Calculations on AlInN2 (Pm) (Pm order with 56% unlike pairs) with PET-OMAD-S (machine-learned potential) (remark: doubtful: the cells may differ in a second way, such as a distortion that only some of them made, so their differences needn't come from the stated change) yield an E_f of -0.47 eV/atom.

With SevenNet-0 (machine-learned potential), we obtain for PbGeSe4 (Cmmm) an E_f of 0.01 eV/atom.

With SevenNet-0 (machine-learned potential), we obtain for a 2D form of Sn2TiS4Se2 an E_f of -0.68 eV/atom.

With SCAN, we obtain for Cd2Mn2N (Cmmm) (remark: doubtful: it includes the strain energy of another functional's geometry) an E_f of -0.04 eV/atom.

With r2SCAN, we obtain for LiO4I (I41/a) (remark: doubtful: it includes the strain energy of another functional's geometry) an E_f of -0.74 eV/atom.

Calculations on L12 Rh3Ta with r2SCAN yield an E_f of -0.65 eV/atom.

With r2SCAN, we obtain for Cs2AuPBr6 (P4/mmm) an E_f of -1.08 eV/atom.

Calculations on TiAgRb2F6 (Fm-3m) with PBE yield an E_f of -2.67 eV/atom.

With PW91, we obtain for Ga2TeS (P4/mmm) (remark: doubtful: it includes the strain energy of another functional's geometry) an E_f of -0.25 eV/atom.

Calculations on Ta2O5 (Cmmm) with LDA yield an E_f of -3.32 eV/atom. In the lab, Ta2O5 (phase not stated) shows a formation enthalpy of -2100 kJ/mol (298 K).

Calculations on Ba3Co2Ge4O14 (C2) with PBE+U yield an E_f of -2.33 eV/atom.

With PBEsol, we obtain for Hg2Zn4Se5Te (P3m1) an E_f of -0.43 eV/atom.

With r2SCAN, we obtain for Pd3PtGe2V2 (Pm) (remark: doubtful: it includes the strain energy of another functional's geometry) an E_f of -0.32 eV/atom.

With PBE, we obtain for Co2NbTa2 (P4/mbm) an E_f of -0.10 eV/atom.

With PBEsol+D3, we obtain for Al2GaInSe6 (Pm) (remark: doubtful: it includes the strain energy of another functional's geometry) an E_f of -0.63 eV/atom.

With PBEsol, we obtain for Al2YSi2 (P-3m1) an E_f of -0.41 eV/atom.